Calculated properties

At the DD-RSH-CAM, as a correction to r²SCAN+rVV10 level, a (101) slab of KPb₅ScO₁₂ (space group #12) shows a DD-RSH-CAM ionization potential of 8.10 eV and an electron affinity (EA) from the DD-RSH-CAM hybrid functional of 5.24 eV.

According to DD-RSH-CAM, as a correction to r²SCAN+rVV10, a (001) slab of KLi₂AgP₂O₇ (space group #20) (remark: a learned potential puts a cut that couldn't be used 0.06 J/m² lower) has a DD-RSH-CAM ionization potential of 8.40 eV and an electron affinity (EA) from the DD-RSH-CAM hybrid functional of 0.50 eV.

According to DD-RSH-CAM, as a correction to r²SCAN+rVV10, the (10-11) surface of La2O2(CN2) (space group P-3m1) has a DD-RSH-CAM ionization potential of 6.60 eV and an electron affinity (EA) from the DD-RSH-CAM hybrid functional of 0.51 eV.

According to DD-RSH-CAM, as a correction to r²SCAN+rVV10, the (0001) surface of Ba3BeO4 (space group R-3c) (remark: about 1.1 eV less on a face of like energy) has a DD-RSH-CAM ionization potential of 5.00 eV and an electron affinity (EA) from the DD-RSH-CAM hybrid functional of -0.62 eV.

At the DD-RSH-CAM, as a correction to r²SCAN level, the (11-20) surface of BaBON (space group R-3c) (remark: the crystal distorts in a learned potential) shows a DD-RSH-CAM ionization potential of 2.91 eV and an electron affinity (EA) from the DD-RSH-CAM hybrid functional of -2.28 eV.